{"compound": "Nb1 Si2", "space_group": "P6₂22", "system": "Ge diffusion via vacancies, on Si's site, paired with a vacancy of Si", "method": "r²SCAN", "remark": "not checked against measurements; activation energies built on it missed their lab check", "barrier to migration parallel to the (001) plane [eV]": 0.82, "upper bound on the barrier to 3D long-range migration, Em [eV]": 0.93, "E_saddle,max (solute hops) − E_min (solute–vacancy pair) [eV]": 0.45}
{"compound": "gas-phase dissociative ionization e⁻ + InMe(NMe2) → InMe + NMe2⁺ (rearranged) + 2 e⁻", "method": "CCSD(T)//ωB97X-D3(BJ)", "remark": "not checked against measurements", "thermochemical reaction threshold ΔE(0 K) [eV]": 6.82}
{"compound": "bare Ru(0001)", "system": "C atom (bonded to H and 2 C, and to 3 Ru of the surface) of intact adsorbed HfCp2Me2, coverage 0.99 per nm²", "method": "r2SCAN ΔSCF on r2SCAN+rVV10 geometries", "remark": "its lab check passed, but had no case like this; partly dissociated, with a bond stretched by over 18%", "EB(C 1s) (EF = 0, calibrated to one experimental line) [eV]": 284.88}
{"compound": "4-cation-layer (0001) free-standing slab of La₂O₃ in the hexagonal P-3m1 phase", "system": "indexed on a 3.9 × 3.9 × 6.1 Å cell, 2×2 cell, with 3 × (O replaced by 2 F) on each face per 53 Å² cell", "method": "r2SCAN+rVV10", "remark": "not checked against measurements; the film left that phase as it relaxed, and what it became depends on the search; the phase may yet survive in DFT", "mean F–cation bond distance, F with 3 cation neighbors, film interior [Å]": 2.64, "mean q_Bader of F (3 cation neighbours, interior of the film) [e]": -0.84}